First-principles data

Y2NiCuC (P4/mmm), neutral Cu vacancy, 30-atom cell / DFT (r2SCAN) / mean outward NN displacement Δr around the defect: 0.021 Å / maximum atomic displacement in the host lattice: 0.023 Å
ordered Ta0.75Nb0.25S2 (Immm, no. 71) / DFT (PBEsol) / calculated energy gap: 0.0 eV
Ta2Pd9Zn (P4/mmm, no. 123), neutral zinc-on-palladium antisite defect (site 2 of 4), 24-atom cell, chemical potentials of the pure elements / DFT (r2SCAN) / defect formation enthalpy ΔHf: 1.4 eV
Sc3Pt3CuGe2 (P-62m, no. 189), (10-10)-oriented surface, 11.4-Å-thick slab / hybrid DFT (HSE06) (remark: doubtful: it includes the strain energy of another functional's geometry) / surface energy: 1.9 J/m2
SrCuGaN (P4/nmm, no. 129), (100)-oriented surface, 3.7-Å-thick slab / DFT (r2SCAN) (remark: doubtful) / density of states N(E) averaged over approximately EF ± 0.2 eV: 0.285 states/eV per atom
MnCo2CSn (P4/mmm, no. 123), palladium on the cobalt site, substituted fraction x = 1/12 / MACE-MPA-0 (machine-learned potential) / ΔE_sub: 0.5 eV
Cr4Al13Si4 (I-4m2, no. 119), tin on the silicon site, substituted fraction x = 1/8 / DFT (r2SCAN) / density of states N(E) averaged over approximately EF ± 0.4 eV: 0.315 states/eV per atom / spin polarisation in the vicinity of the Fermi level: 5.82 % / M_tot per cell: 4.614 Bohr magnetons / maximum site-projected spin moment: 0.863 Bohr magnetons
Pb5SSe2Te2 (C2/m, no. 12), (010)-oriented surface, 8.8-Å-thick slab / revTPSS / electron affinity (EA): 3.5 eV